Computed values

At the SCAN level, silicon carbide in P-6m2 (remark: doubtful: it includes the strain energy of another functional's geometry) shows an energy relative to the R3m structure of 1439 meV/atom.